Simulation summary

Q: What does DFT-PBE give for FeCo3B4 [Pm] (+1.5% uniaxial strain along [001], other dimensions held)?
A: The calculated bandgap energy is 0.00 eV.

Task: estimate the DFT-PBE result for NbMo [P2/m].
Answer: calculated bandgap energy 0.00 eV

Q: What does rSCAN give for CuZnO2 [P-4m2]?
A: The calculated bandgap energy is 0.00 eV.

Task: estimate the HSE06@PBE result for α-cristobalite SiO2 [P41212] (at 8 GPa).
Answer: calculated bandgap energy 7.86 eV
Experiment gives SiO2 (phase not stated) at ambient pressure a band gap of 9.0 eV (indirect).

Task: estimate the DFT-PBEsol result for chalcopyrite CuBSe2.
Answer: calculated bandgap energy 1.36 eV

Task: estimate the DFT (LDA) result for antiperovskite Fe3ZnC (+1.6% biaxial (001) strain at constant perpendicular cell length).
Answer: calculated bandgap energy 0.00 eV

Task: estimate the DFT-PBEsol result for MoNbN2 [P3m1] (at 10 GPa).
Answer: calculated bandgap energy 0.00 eV

Q: What does DFT-PBEsol give for Mg2Zn3O5 [Imm2]?
A: The calculated bandgap energy is 1.53 eV.
As measured, Zn0.6Mg0.4O (alloy, wurtzite, P63mc) has an optical gap of 4.35 eV (film, 298 K, direct-gap plot, excitonic edge, barrier layer, optical transmittance).

Task: estimate the HSE06@PBE result for In3GaTe2Se2 [P3m1] (+1.6% biaxial strain in the (0001) plane) (remark: doubtful: a single step from semilocal orbitals may not be sound here).
Answer: calculated bandgap energy 0.29 eV

Q: What does PBE0 give for Na6LiAuS4 [C2/m]?
A: The calculated bandgap energy is 4.26 eV.

Task: estimate the DFT-PBE result for nickel cobalt sulfide [Fd-3m] ((001)-plane biaxial strain: +1.5%).
Answer: calculated bandgap energy 0.00 eV
Measurements on unstrained NiCo2S4 (spinel, Fd-3m) find a band gap of 0 eV (metallic, no gap).

Q: What does DFT-HSE06 give for Ge2Si3 [C2/m]?
A: The calculated bandgap energy is 1.00 eV.

Q: What does LDA+U give for HfSnO4 [Pnc2]?
A: The calculated bandgap energy is 2.84 eV.

Q: What does DFT-PBE give for 2H-copper gallium oxide (-1.5% biaxial (0001) strain at constant perpendicular cell length)?
A: The calculated bandgap energy is 0.88 eV.
When unstrained CuGaO2 (delafossite) is measured, the optical gap is 3.6 eV (direct absorption edge).

Q: What does GW (G0W0 from PBE) give for InGaSe2 [P63mc]?
A: The calculated bandgap energy is 1.12 eV.

Q: What does HSE06@PBE give for a 2D sheet of Hf4P2Se3SCl2?
A: The calculated bandgap energy is 0.69 eV.